Simulation summary

At the v2-sregTM level, O$_{N}$ (site 3 of 4) in Ti$_{2}$W$_{5}$C$_{3}$N$_{4}$ (space group P3m1, trigonal) (25% O-doped) shows a density of states within about 0.4 eV of the Fermi level of 0.373 states/eV per atom.

At the HSE level, v$_{Ge}^{×}$ (site 1 of 2) in Si$_{4}$CGe$_{3}$ (space group Pmm2, orthorhombic) (32-atom simulation cell, with respect to the elemental phases) (remark: doubtful: it includes the strain energy of another functional's geometry) shows a formation energy of 2.33 eV.

At the HSE level, the (11-20) CoCuO$_{3}$ surface (space group R-3, rhombohedral) (9.7 Å thick film) (remark: doubtful: it includes the strain energy of another functional's geometry) shows a surface energy of -0.44 J/m2.

According to GGA-PBEsol, Cd$_{Sn}$ (4-fold site) in Ba$_{2}$Pd$_{4}$Sn$_{3}$Bi (space group P-4m2, tetragonal) (substituted fraction x = 1/9) has a lattice constant a of 4.784 Å, a lattice constant c of 10.60 Å, a mean distance from the doped site to its 4 nearest neighbours of 2.849 Å and a change in volume per atom of -0.146 %.

At the r²SCAN+rVV10 level, the (001) surface of K2MoO2S2 (space group C2/c) (12.3 Å film) shows an ionization energy of 6.03 eV.

According to DFT-LDA, the (100) HfTi$_{2}$C surface (space group Cmmm, orthorhombic) (11.4 Å thick film) (remark: doubtful: it includes the strain energy of another functional's geometry) has a surface energy of 2.14 J/m2.

At the GGA-PBEsol level, the (010) Cs$_{2}$AuCuSe$_{2}$ surface (space group C2/m, monoclinic) (10.8 Å thick film) shows a surface energy of 0.25 J/m2.

According to HISS, a slab cut parallel to the (10-10) plane of HfNbCSn (around 8 Å in thickness) has a calculated band gap of 0.00 eV.

According to HSE, Hf$_{3}$ZrN$_{4}$O$_{2}$ (space group Amm2, orthorhombic) has a calculated band gap of 2.92 eV.

According to DFT-LDA, v$_{Ir}^{×}$ (8-fold site) in Sc$_{4}$Ir$_{3}$Ag (space group P4/mmm, tetragonal) (32-atom simulation cell, with respect to the elemental phases) (remark: doubtful: it includes the strain energy of another functional's geometry) has a formation energy of 2.72 eV.

At the GGA-PBEsol level, the (001) AgAl surface (space group P2$_{1}$/m, monoclinic) (13.3 Å thick film) (remark: doubtful) shows a density of states within about 0.2 eV of the Fermi level of 0.259 states/eV per atom.

At the r²SCAN level, Ti$_{Nb}$ in NbRuCu (space group I4mm, tetragonal) (substituted fraction x = 1/9) shows a density of states within about 0.4 eV of the Fermi level of 0.461 states/eV per atom.

According to PET-MAD-S 1.6+D3(BJ) (machine-learned potential), As5P (space group Aem2) (remark: doubtful: it relaxed to a cell whose proportions differ from the given one's by over 8%) has a shear modulus (Hill average) of 13.02 GPa, a Young's modulus (Hill average) of 33.49 GPa and a Poisson's ratio (Hill average) of 0.286.

According to r²SCAN+D3(BJ)-ATM, the (100) tetragonal double perovskite strontium zinc tungstate surface (8.3 Å thick film) has a surface energy of 1.42 J/m2.

According to r²SCAN, Rb$_{4}$PtAs$_{2}$ (space group R-3m, rhombohedral) has a density of states within about 0.4 eV of the Fermi level of 0.695 states/eV per atom.

At the GGA-PBEsol level, Co$_{4}$Pd (space group R-3m, rhombohedral) shows a volume of 11.4 Å³/atom.

According to HSE, Sc$_{2}$Mn$_{2}$Fe$_{3}$CoC$_{2}$ (space group Fmmm, orthorhombic) has a calculated band gap of 0.00 eV.

At the TM level, the (010) surface of Sc3BiS6 (space group P21/m) (5.6 Å film) shows a calculated smallest direct gap of 1.897 eV.

According to HSE, a neutral O interstitial in Rb2HgC4N4 (space group I41/amd) (44-atom cell) has a largest shift of a host atom of 0.178 Å.

According to PET-OMat-S (machine-learned potential), MgSc$_{3}$Zn (space group Cmcm, orthorhombic) has a volume of 21.7 Å³/atom.

At the PET-OMat-S (machine-learned potential) level, MnCo3Ga4 (space group P4/mmm) shows a formation energy of -0.23 eV/atom.

According to MACE-MPA-0 (machine-learned potential), U2SiGeO8 (space group I-4) has a formation energy of -2.83 eV/atom.

According to r²SCAN+D3(BJ)-ATM, CaSc$_{2}$In$_{9}$ (space group P4/mmm, tetragonal) has a density of states within about 0.4 eV of the Fermi level of 0.434 states/eV per atom.

According to HSE, the (110) MgPd$_{2}$Cu surface (space group Fm-3m, cubic) (4.3 Å thick film) has a work function of 4.21 eV.